First-principles data

MS2 gives HfZrO4 [#50] (remark: doubtful) a directionally averaged hole effective mass (harmonic mean) of 1.224 m_0.
GGA-PBEsol gives Sc2PbS4 [#62] ((001) in-plane biaxial strain of +1.2%) a directionally averaged hole effective mass (harmonic mean) of 0.644 m_0, a strain-induced change in total energy of 2.045 meV atom⁻¹ and a direction-averaged in-plane stress σ_ip (positive for tension) of 1.352 GPa.
r²SCAN predicts that GeSn3S5Se3 [#6] ((001) in-plane biaxial strain of +1.6%) has a directionally averaged hole effective mass (harmonic mean) of 0.591 m_0.
DFT-LDA predicts that Zn2SnGeN4 [#7] (uniaxial strain ε = +1.5% along [001]) (remark: doubtful: the differences between the cells may be largely numerical noise or rounding) has a directionally averaged hole effective mass (harmonic mean) of 0.291 m_0.
r2SCAN+D3(BJ) predicts that SnWO5 [#107] (remark: doubtful) has a directionally averaged hole effective mass (harmonic mean) of 1.505 m_0.
r²SCAN gives Zn2SeTe [#156] a directionally averaged hole effective mass (harmonic mean) of 0.279 m_0 and an energy relative to the P-4m2 phase of 10.41 meV atom⁻¹.
GGA-PBE gives Ag2Al2Se3Te [C2] a directionally averaged hole effective mass (harmonic mean) of 0.312 m_0.
PBE+D2 predicts that Sc2Se2Te [R3m] (remark: doubtful: the gap is so narrow that the bands may be inverted) has a directionally averaged hole effective mass (harmonic mean) of 0.388 m_0.